Computed values

DFT-r2SCAN predicts that Rh<sub>2</sub>BaSi<sub>2</sub> (I4/mmm, No. 139) has a Si-site V<sub>zz</sub> of 1.40 ×10²¹ V/m² and an asymmetry parameter η of the Si EFG tensor of 0.00.
DFT-r2SCAN predicts that SnAg<sub>2</sub>F<sub>6</sub> (P2<sub>1</sub>/c, No. 14) has an elastic constant C<sub>46</sub> of 0.2 GPa.
DFT-r2SCAN gives Zn<sub>5</sub>Cu (Amm2, No. 38) an atomic volume of 13.4 Å³ per atom.
r²SCAN+U gives InGeMoO<sub>6</sub> (P4<sub>2</sub>nm, No. 102) a Pugh ratio (K/G) of 2.16, a speed of sound (longitudinal) of 7.67 km/s, a shear-wave speed c<sub>s</sub> of 4.10 km/s, a mean acoustic wave velocity of 4.58 km/s, a θ<sub>D</sub> of 613 K and a lower limit of lattice thermal conductivity of 1.8 W/(m K).